Calculated properties

The point defect B$_\text{i}^{×}$ in V-phase Sc$_2$AlSi$_2$ (30-atom cell, chemical potentials of the pure elements) was studied in rVV10 (remark: doubtful: it includes the strain energy of another functional's geometry), where its formation energy equals 1.07 eV.
Within OFR2, Sn$_6$Sb$_2$TeSe$_3$ (P$\bar{1}$, #2) is found to have a density of states within about 0.4 eV of the Fermi level of 0.474 states/eV per atom.
The point defect Al$_\text{Sn}$ in Cd$_2$SnSiO$_6$ (R3, #146) (substitution level 1/4) was studied in GGA-PBEsol, where its net spin moment of the cell equals 1 μB and its largest spin moment on one atom equals 0.080 μB.
Within PBEsol+SOC, the (001) surface of FePd3Cu (Cmcm) (3.9 Å film) is found to have a work function of 5.00 eV.
The point defect Bi$_\text{Se}$ (next to 1 Sn and 2 Ta) in a sheet of TaSnSSe$_3$ (16.7% Bi-doped) was studied in vdW-DF3-opt1 (remark: doubtful), where its work function equals 5.12 eV.
Co$_2$Ni$_3$Cu (P4/mmm, #123) was studied in GGA-PBEsol, where its volume equals 10.5 Å³/atom.
Ta$_6$FeGa$_2$ (P$\bar{6}$2m, #189) was studied in MS-B86bl, where its volume equals 16.3 Å³/atom.
RuIrCo$_3$ (Imm2, #44) was studied in BEEF-vdW, where its calculated band gap equals 0.00 eV.
Within r²SCAN, VFeSb (P6$_3$/mmc, #194) is found to have a lattice constant a of 4.400 Å and a lattice constant c of 5.367 Å.
SrYCuSe$_3$ (P2$_1$/m, #11) was studied in r²SCAN, where its volume equals 25.5 Å³/atom.
Within r2SCAN+rVV10, the point defect v$_\text{Ru}^{×}$ in MgVRuCo (F$\bar{4}$3m, #216) (cell size N$_{atoms}$ = 32) (remark: doubtful: the average over energy may be far from the value at the Fermi level itself, and can even change the other way) is found to have a density of states within about 0.4 eV of the Fermi level of 0.442 states/eV per atom.
Within HSE06+D3, a two-dimensional structure of La$_2$GeI$_2$ (R$\bar{3}$m, #166) (3-layer) is found to have a calculated smallest direct gap of 0.822 eV.